The recoil ejection of Cl from the surface of 2×1 reconstructed (100) face of silicon with one OH and one hydrogen per dimer in a same-side arrangement along the row, after 1.7 OH groups per square nanometer are swapped for chlorine (kick along the outward normal to the Cl atom, which has 1 Cl-Si bond to the surface and lies 0.10 Å below the highest atom, 1.18 nm² cell at 0 K, one trajectory after a recoil of 5.115 eV) was studied in r²SCAN molecular dynamics, where its force pulling the Cl back (at 10.3 fs) equals 2.37 eV/Å, its force pulling the Cl back (at 22.3 fs) equals 2.11 eV/Å, its force pulling the Cl back (at 34.3 fs) equals 1.71 eV/Å, its force pulling the Cl back (at 50.8 fs) equals 1.24 eV/Å and its force pulling the Cl back (at 70.3 fs) equals 0.56 eV/Å.